{"formula": "rubidium sodium zinc fluoride Rb₂NaZnF₆", "sg": "Fm3̄m, No. 225", "case": "at the lattice parameters of K₂NaZnF₆", "xc": "GGA-PBEsol", "remark": "doubtful: the average over energy may be far from the value at the Fermi level itself, and can even change the other way", "electronic DOS in a window of about ±0.2 eV centered on the Fermi energy [states/eV per atom]": 0.838}
{"formula": "Cd₂CoSn intermetallic", "sg": "P6₃/mmc, No. 194", "xc": "DFT-LDA", "remark": "doubtful: it includes the strain energy of another functional's geometry", "formation enthalpy [eV atom⁻¹]": 0.1}